DFT results

- beta-Si3N4 (P63/m), interstitial B, in the lowest form on its migration path: GGA-PBEsol (remark: not checked against measurements) charge-state +1 relaxation volume, Fermi level pinned to the valence band edge 6.7 Å3, relaxation volume in charge state +1 with the Fermi level at the conduction band minimum 8.8 Å3
- Ruddlesden-Popper Ca3Hf2O7, (001) film at -2% biaxial strain, space group Cmc21, the ideal Ruddlesden-Popper cell's axes a ≤ b: DFT-LDA (remark: not checked against measurements) lattice parameter a 3.886 Å, lattice parameter b 3.886 Å, lattice constant c 19.840 Å, V<sub>f</sub>.u. 149.83 Å3, average M–X–M angle between connected octahedra 144.8 deg
- wurtzite ZnO (P63mc), vacancy of O, charge +1, spin 1/2, about C3v symmetry, nucleus: Zn with 4 O at 1.96 to 1.97 Å, 3.25 Å from the atom with the most spin: PBEsol on HSE06 geometries (remark: this charge is never the stable one; the isotropic part lacks core polarization) isotropic hyperfine coupling constant of ⁶⁷Zn -3.61 MHz, Zn-67 anisotropic HFCC A<sub>dip</sub> (A∥ = A<sub>iso</sub> + 2A_dip) 0.08 MHz
- ZnO (wurtzite), Mg content 16.7% of cation sites, cell relaxed to zero stress, single Zn<sub>40</sub>Mg<sub>8</sub>O<sub>48</sub> SQS, lowest-energy polarization inversion path found with no imposed uniformity, 48 f.u.: GGA-PBEsol (remark: not checked against measurements) energy barrier to polarisation reversal, ΔE<sub>b</sub> 56.0 meV per formula unit